First-principles data

The band of the bend of CH bonded to two C and Hf (the 5th highest in wavenumber of 5 such; 2 modes per cell) at the reacting site after the step O-H* + Hf(MeCp)2Me(OMe) → O-Hf(MeCp)2(OMe)* + CH4 on (101) surface of α-cristobalite SiO2 with 4.9 Q³ silanols/nm² (1.6 nm² cell) was studied in PBEsol (remark: not checked against measurements; the product may have lower forms; rough, from few k-points), where its in-plane IR intensity per cell (x + y) equals 93 km/mol.

Within rev-vdW-DF2, the band of the bend of GeH bonded to two Ge and two Si (2 modes per cell) at the reacting site after the step GeH3* → GeH* + H2(g) (at two bonded surface atoms (Ge-GeH3 and Ge-H)) on otherwise hydrogen-covered silicon (110) face (1.3 nm² cell) (remark: not checked against measurements; the product may have lower forms) is found to have an infrared band strength per cell for out-of-plane polarisation of 0.5 km/mol.